First-principles data

Formula, Space group, Case, Theory, Work function Φ [eV]
Zr2WVC4, R3m, "(11-20) surface, 7.9 Å film", r2SCAN+SOC, 3.50